Computed values

Formula & Space group & System & Functional & Remark & Substitution energy [eV] \\
\hline
CrBO$_3$ & No. 167 & point defect $\mathrm{Fe_{Cr}}$, 1 of 8 replaced & r2SCAN & - & 3.0 \\
NbW$_3$S$_2$Se$_6$ & No. 156 & point defect $\mathrm{Te_{Se}}$ (site 1 of 6), 1 of 18 replaced & PET-MAD-S 1.6 (machine-learned potential) & doubtful: it includes the strain energy of another functional's geometry & 0.9 \\
nitratine (NaNO3) & R-3c & Hg substituting for Na, 1 in 8 & PBEsol+D3 & doubtful: it includes the strain energy of another functional's geometry & 4.5 \\
Mg$_2$SnCdSe$_4$ & No. 123 & point defect $\mathrm{Ga_{Cd}}$, 1 of 4 replaced & PET-OMat-S (machine-learned potential) & - & 0.3 \\
In$_2$GaAlN$_4$ & No. 4 & point defect $\mathrm{Zn_{Ga}}$, 1 of 4 replaced & PBEsol & - & 2.3 \\
LiH$_2$OBr & No. 63 & point defect $\mathrm{Se_{Br}}$, 1 of 8 replaced & PBE+D3(BJ) & doubtful: it includes the strain energy of another functional's geometry & 3.0 \\
In$_3$As$_2$Sb & No. 6 & point defect $\mathrm{Cd_{In}}$ (site 3 of 6), 1 of 12 replaced & r2SCAN+D3(BJ) & doubtful: it includes the strain energy of another functional's geometry & 0.7 \\
wurtzite AlP & - & point defect $\mathrm{Sb_{P}}$, 1 of 18 replaced & PBE & doubtful: it includes the strain energy of another functional's geometry & 1.4 \\
alpha-Ta2C & P-3m1 & W substituting for Ta, 1 in 18 & r2SCAN & doubtful: it includes the strain energy of another functional's geometry & 1.0 \\
Li$_2$TaNbO$_6$ & No. 146 & point defect $\mathrm{Pd_{Li}}$ (site 2 of 2), 1 of 8 replaced & PBEsol & - & 5.4 \\
TaSnS$_2$Se$_2$ & No. 6 & point defect $\mathrm{As_{S}}$ (next to 2 Sn and 1 Ta), 1 of 8 replaced & PBE+D3(BJ) & - & 1.5 \\
T2-MgAl2C2 & P-3m1 & Pb substituting for Al, 1 in 12 & PBE+D3(BJ) & doubtful: it includes the strain energy of another functional's geometry & 5.7 \\
Pt$_2$SSe$_2$Te & No. 156 & point defect $\mathrm{P_{S}}$, 1 of 4 replaced & LDA+SOC & doubtful: it includes the strain energy of another functional's geometry & 0.2 \\
MgZn$_3$O$_4$ & No. 121 & point defect $\mathrm{Al_{Zn}}$ (site 2 of 2), 1 of 12 replaced & PBE & - & -2.7 \\
Cd$_5$SeTe$_4$ & No. 8 & point defect $\mathrm{P_{Te}}$ (site 3 of 4), 1 of 12 replaced & PBE & - & 1.5 \\
Hf2ZrTiN4 & P2/m & W substituting for Ti, 1 in 4 & SCAN & doubtful: it includes the strain energy of another functional's geometry & 3.8 \\